DFT results

PET-MAD-S 1.6 (machine-learned potential) run on silver indium selenide AgInSe2 in P4/mmm finished: energy relative to the R-3m ordering = 97.57 meV atom⁻¹
PBEsol run on ordered Sn0.5Ge0.5Se in Fd-3m finished: energy relative to the R-3m ordering = 0.093 meV atom⁻¹
SevenNet-l3i5 (machine-learned potential) run on Lu2NO in P4/mmm finished: energy relative to the R-3m ordering = 30.96 meV atom⁻¹
HSE06 run on LiSmS2 in Fd-3m (remark: doubtful: it includes the strain energy of another functional's geometry) finished: energy relative to the R-3m ordering = -252.6 meV atom⁻¹
r2SCAN+D3(BJ) run on ZrTi3S8 in P2/m finished: energy relative to the R-3m ordering = 2.727 meV atom⁻¹
PBEsol run on barium palladium sulfide Ba2PdS in Imma finished: energy relative to the R-3m ordering = -9.313 meV atom⁻¹
MS0 run on AgSn2Sb in Imma (remark: doubtful: it includes the strain energy of another functional's geometry) finished: energy relative to the R-3m ordering = 28.65 meV atom⁻¹
WC run on strontium bismuth iodide Sr2BiI in Imma (remark: doubtful: it includes the strain energy of another functional's geometry) finished: energy relative to the R-3m ordering = 26.77 meV atom⁻¹
RPA@r2SCAN run on La2AsBi in P4/mmm finished: energy relative to the R-3m ordering = 42.66 meV atom⁻¹
PBEsol run on ordered LaP0.5As0.5 in Fd-3m finished: energy relative to the R-3m ordering = 0.003 meV atom⁻¹
HSE06 run on LiYbTe2 in Fd-3m finished: energy relative to the R-3m ordering = 0.167 meV atom⁻¹
N12 run on calcium zirconium nitride CaZrN2 in R-3m, P2/m order with 50% unlike pairs (remark: doubtful: it includes the strain energy of another functional's geometry) finished: energy relative to the R-3m ordering = -0.001 meV atom⁻¹
BEEF-vdW run on InGeTe2 in Fd-3m (remark: doubtful: it includes the strain energy of another functional's geometry) finished: energy relative to the R-3m ordering = 2.082 meV atom⁻¹
HSE06 run on La-Ag-Zn-Al compound La4AgZn2Al in C2 (remark: doubtful: it includes the strain energy of another functional's geometry) finished: energy relative to the R-3m ordering = -1.992 meV atom⁻¹
MACE-MPA-0 (machine-learned potential) run on ordered ScAs0.5Sb0.5 in P4/mmm, P2/m order with 67% unlike pairs finished: energy relative to the R-3m ordering = 51.69 meV atom⁻¹
r2SCAN run on InSbTe2 in Imma finished: energy relative to the R-3m ordering = 10.94 meV atom⁻¹
PET-OMAD-S (machine-learned potential) run on ordered LaAs0.5Sb0.5 in P4/mmm finished: energy relative to the R-3m ordering = 41.58 meV atom⁻¹
LDA run on AgYPo2 in P4/mmm (remark: doubtful: it includes the strain energy of another functional's geometry) finished: energy relative to the R-3m ordering = 49.65 meV atom⁻¹
PBEsol run on lanthanum lutetium phosphide LaLuP2 in R-3m, P2/m order with 50% unlike pairs finished: energy relative to the R-3m ordering = -0.001 meV atom⁻¹
HSE06 run on Sb2AsTe in C2/m (remark: doubtful: it includes the strain energy of another functional's geometry) finished: energy relative to the R-3m ordering = 30.21 meV atom⁻¹
AM05 run on strontium scandium sulfide SrScS2 in Imma, P-1 order (remark: doubtful: it includes the strain energy of another functional's geometry) finished: energy relative to the R-3m ordering = 75.95 meV atom⁻¹
MACE-MPA-0 (machine-learned potential) run on ordered NiTe0.5Se1.5 in C2/m (remark: doubtful: it includes the strain energy of another functional's geometry) finished: energy relative to the R-3m ordering = -23.59 meV atom⁻¹
r2SCAN run on Zr3TaSe8 in C2/m (remark: doubtful: it includes the strain energy of another functional's geometry) finished: energy relative to the R-3m ordering = 0.042 meV atom⁻¹
LAK run on Na2BrI in R-3m, P2/m order with 50% unlike pairs (remark: doubtful: it includes the strain energy of another functional's geometry) finished: energy relative to the R-3m ordering = 0.003 meV atom⁻¹